First-principles data

Formula & Symmetry & Functional & Remark & Result \\
\hline
triclinic Al2B28Zn & P1 & HSE06 + SOC & - & S (undoped, τ ∝ 1/DOS, 600 K) -343 uV/K; S (undoped, τ ∝ 1/DOS, 900 K) -268 uV/K \\
monoclinic Au2P2Se6Tl2 & C2/m & r2SCAN + SOC & The undoped crystal's own electrons and holes change the coefficient by 10 μV/K or more up to 10¹⁸ per cm³ at 900 K, and the second set's often at heavier doping and lower temperature too. Those values hang on the gap, and on giving electrons and holes the same relaxation time. r2SCAN usually makes a gap too narrow. HSE06 gives these bands a gap of 1.55 eV & S (undoped, τ ∝ 1/DOS, 600 K) -831 uV/K; S (undoped, τ ∝ 1/DOS, 900 K) -558 uV/K \\
Ag3SbS4 & Pmn21 & HSE06 + SOC & - & S (undoped, τ ∝ 1/DOS, 900 K) -664 uV/K \\
orthorhombic ordered HgTe0.75Se0.25 & Pmn2_1 & HSE06 + SOC & - & S (undoped, τ ∝ 1/DOS, 300 K) -108 uV/K; S (undoped, τ ∝ 1/DOS, 600 K) -85 uV/K; S (undoped, τ ∝ 1/DOS, 900 K) -72 uV/K \\
monoclinic AuBiOS & C2/m & r2SCAN + SOC & The undoped crystal's own electrons and holes change the coefficient by 10 μV/K or more up to 10²⁰ per cm³ at 300 K, up to 10²⁰ at 600 K and up to 10²⁰ at 900 K, and the second set's often at heavier doping and lower temperature too. Those values hang on the overlap, and on giving electrons and holes the same relaxation time. r2SCAN can close a real gap. HSE06 gives these bands a gap of 0.03 eV & S (undoped, τ ∝ 1/DOS, 300 K) -43 uV/K; S (undoped, τ ∝ 1/DOS, 600 K) -50 uV/K; S (undoped, τ ∝ 1/DOS, 900 K) -46 uV/K \\
AgCl6Cs2In double perovskite & Fm-3m & r2SCAN + SOC & - & S (undoped, τ ∝ 1/DOS, 900 K) -838 uV/K \\
orthorhombic BaCaMgTe3 & Cmcm & r2SCAN + SOC & - & S (undoped, τ ∝ 1/DOS, 900 K) -740 uV/K \\
hexagonal HW & P6_3/mmc & r2SCAN + SOC & The undoped crystal's own electrons and holes change the coefficient by 10 μV/K or more up to 10²¹ per cm³ at 300 K, up to 10²¹ at 600 K and up to 10²¹ at 900 K, and the second set's often at heavier doping and lower temperature too. Those values hang on the overlap, and on giving electrons and holes the same relaxation time. r2SCAN can close a real gap & S (undoped, τ ∝ 1/DOS, 300 K) 7 uV/K; S (undoped, τ ∝ 1/DOS, 600 K) 5 uV/K; S (undoped, τ ∝ 1/DOS, 900 K) -4 uV/K \\
trigonal BiMgO6Te & P-31c & HSE06 + SOC & - & S (undoped, τ ∝ 1/DOS, 300 K) 2 uV/K; S (undoped, τ ∝ 1/DOS, 600 K) 8 uV/K; S (undoped, τ ∝ 1/DOS, 900 K) 19 uV/K \\
VFeRuAl & F-43m & r2SCAN + SOC & The undoped crystal's own electrons and holes change the coefficient by 10 μV/K or more up to 10²⁰ per cm³ at 300 K, up to 10²¹ at 600 K and up to 10²¹ at 900 K, and the second set's often at heavier doping and lower temperature too. Those values, of which some even have their sign reversed, hang on the overlap, and on giving electrons and holes the same relaxation time. HSE06 gives these bands a gap of 0.71 eV & S (undoped, τ ∝ 1/DOS, 300 K) -27 uV/K; S (undoped, τ ∝ 1/DOS, 600 K) -36 uV/K; S (undoped, τ ∝ 1/DOS, 900 K) -36 uV/K \\
LiNbO3-type PbZnO3 & R3c & r2SCAN + SOC & The undoped crystal's own electrons and holes change the coefficient by 10 μV/K or more up to 10¹⁹ per cm³ at 300 K, up to 10²⁰ at 600 K and up to 10²¹ at 900 K, and the second set's often at heavier doping and lower temperature too. Those values, of which some even have their sign reversed, hang on the gap, and on giving electrons and holes the same relaxation time. r2SCAN usually makes a gap too narrow. HSE06 gives these bands a gap of 1.19 eV & S (undoped, τ ∝ 1/DOS, 300 K) -325 uV/K; S (undoped, τ ∝ 1/DOS, 600 K) -150 uV/K; S (undoped, τ ∝ 1/DOS, 900 K) -103 uV/K \\
monoclinic AgSSeY & P2_1 & r2SCAN + SOC & - & S (undoped, τ ∝ 1/DOS, 900 K) -178 uV/K \\
Sn3As2S6 & P-3 & HSE06 + SOC & - & S (undoped, τ ∝ 1/DOS, 600 K) 617 uV/K; S (undoped, τ ∝ 1/DOS, 900 K) 407 uV/K \\
4H-Ge & - & r2SCAN + SOC & The undoped crystal's own electrons and holes change the coefficient by 10 μV/K or more up to 10¹⁸ per cm³ at 300 K, up to 10¹⁹ at 600 K and up to 10²⁰ at 900 K, and the second set's often at heavier doping and lower temperature too. Those values, of which some even have their sign reversed, hang on the gap, and on giving electrons and holes the same relaxation time. r2SCAN usually makes a gap too narrow. HSE06 gives these bands a gap of 0.53 eV & S (undoped, τ ∝ 1/DOS, 300 K) -163 uV/K; S (undoped, τ ∝ 1/DOS, 600 K) -169 uV/K; S (undoped, τ ∝ 1/DOS, 900 K) -122 uV/K \\
monoclinic ordered MgSnAs1.5P0.5 & C2 & r2SCAN + SOC & - & S (undoped, τ ∝ 1/DOS, 600 K) -968 uV/K; S (undoped, τ ∝ 1/DOS, 900 K) -642 uV/K \\
tetragonal AlAs3In2 & I-4m2 & HSE06 + SOC & - & S (undoped, τ ∝ 1/DOS, 600 K) -867 uV/K; S (undoped, τ ∝ 1/DOS, 900 K) -574 uV/K \\